[r2SCAN+U] lanthanum vanadium trioxide (LaVO3) (Pnma): calculated minimum direct band gap = 1.36 eV